First-principles data

F11NaVZr2 [C2/m, No. 12], kelvin: 600 by PBEsol+DMFT on the frontier bands at 600 K, paramagnetic => paramagnetic gap from DMFT on the frontier bands 6.2 eV, paramagnetic-state persistent on-site moment (one Cartesian component) from dynamical mean-field theory on the frontier bands 3 μB, instantaneous on-site magnetic moment along a single axis from dynamical mean-field theory applied to the frontier bands 3 μB
layered LiVO2 [R-3m], bands: r2scan, kelvin: 600 by r²SCAN+DMFT on the frontier bands at 600 K, paramagnetic => paramagnetic gap from DMFT on the frontier bands 2.2 eV, paramagnetic-state persistent on-site moment (one Cartesian component) from dynamical mean-field theory on the frontier bands 2 μB
Cl5FV2 [Fdd2, No. 43], bands: r2scan, kelvin: 600 by r²SCAN+DMFT on the frontier bands at 600 K, paramagnetic => paramagnetic gap from DMFT on the frontier bands 3.2 eV, paramagnetic-state persistent on-site moment (one Cartesian component) from dynamical mean-field theory on the frontier bands 2 μB, instantaneous on-site magnetic moment along a single axis from dynamical mean-field theory applied to the frontier bands 2 μB
CsF4Ti [P4/mmm, No. 123], kelvin: 600 by PBEsol+DMFT on the frontier bands at 600 K, paramagnetic => paramagnetic gap from DMFT on the frontier bands 6.6 eV, paramagnetic-state persistent on-site moment (one Cartesian component) from dynamical mean-field theory on the frontier bands 1 μB, instantaneous on-site magnetic moment along a single axis from dynamical mean-field theory applied to the frontier bands 1 μB
Sr2CaRuO6 [P21/c], bands: r2scan, kelvin: 600 by r²SCAN+DMFT on the frontier bands at 600 K, paramagnetic => paramagnetic gap from DMFT on the frontier bands 1.6 eV, paramagnetic-state persistent on-site moment (one Cartesian component) from dynamical mean-field theory on the frontier bands 2 μB